DFT results

| crystal | space group | case | method | remark | result |
|---|---|---|---|---|---|
| orthorhombic BaSn | Cmcm | - | DFT-PBEsol | doubtful: it includes the strain energy of another functional's geometry | ΔH_f -0.73 eV per atom |
| tetragonal N2ScY | P4/mmm | (110) face, 11.7 Å thick | vdW-DF-C09 | - | computed energy band gap 0.00 eV |
| tetragonal Br2ClIK4 | I4/mmm | - | DFT-PBEsol | - | ρ 3.149 g cm⁻³; mean nearest-neighbour distance 3.447 Å; lattice parameter a 7.969 Å; unit-cell edge length c 7.947 Å; avg. distance from Br to its 8 NNs 3.447 Å; avg. distance from I to its 8 NNs 3.447 Å |
| monoclinic Cd2Cl6Hg | C2/m | nanosheet, 2 ML | PBEsol+D3(BJ) | - | electron affinity (EA) 4.94 eV |
| orthorhombic BrCl2CsCu | Cmcm | (100) face, 7.2 Å thick | DFT-PBEsol | - | net magnetic moment μ 0.20 Bohr magnetons per atom |
| HfSi2Ti | - | film with its surfaces parallel to the (010) planes, slab thickness of about 10 Å, indexed in the ordered cell, Hf atoms nearest the surface replaced with Nb | DFT-PBE | - | mean nearest-neighbour distance 2.504 Å; distance between the outermost atomic planes 9.215 Å; nearest-neighbour distance from a substitution site to the rest of the slab 2.477 Å |
| orthorhombic BiTaTe4 | Pmn21 | (100) face, 3.9 Å thick | DFT-PBEsol | - | mean nearest-neighbour distance 2.668 Å; slab thickness between the outermost nuclei 2.950 Å; minimum interatomic distance 2.604 Å |
| monoclinic GaN5Sc4 | C2/m | - | SevenNet-0 (machine-learned potential) | - | volume 11.1 A^3/atom |
| rhombohedral GeSb2Se4 | R3m | - | DFT (LDA) | doubtful: it includes the strain energy of another functional's geometry | ΔH_f -0.26 eV per atom |
| hexagonal C2HfZr | P-6m2 | (11-20) face, 10.0 Å thick | PW91 | - | density of states N(E) averaged over approximately E_F ± 0.2 eV 0.396 states/eV per atom |
| monoclinic Cd4S5Zn | Cm | - | PW91 | - | computed energy band gap 1.25 eV |
| tetragonal CoHfNiSi2 | I-4m2 | (100) face, 3.7 Å thick | DFT-PBEsol | - | density of states N(E) averaged over approximately E_F ± 0.2 eV 0.625 states/eV per atom |
| orthorhombic O4TaW | Cmmm | (100) face, 7.0 Å thick | DFT-PBEsol | - | mean nearest-neighbour distance 1.958 Å; slab thickness between the outermost nuclei 6.843 Å; minimum interatomic distance 1.896 Å |
| monoclinic Na2PS3 | C2/m | P_i^{×}, simulation box of 36 atoms | PBE0 | doubtful | computed largest eigenvalue gap in the neighborhood of the Fermi level 2.138 eV |
| trigonal MoSSe7W3 | P3m1 | Re_W (site 3 of 3), substitution level 1/9 | PET-OMat-S (machine-learned potential) | doubtful: it includes the strain energy of another functional's geometry | substitution energy E_sub 1.02 eV |
| hexagonal CNbPTa | P-6m2 | (11-20) face, 6.1 Å thick | DFT-PBE | - | electron work function 4.41 eV |